Simulation summary

r2SCAN meta-GGA predicts that Ti3CuGa3 [C2/m] has a mean Bader charge (Ti) of 1.10 e, a mean Bader charge (Cu) of -0.80 e and a mean Bader charge (Ga) of -0.83 e.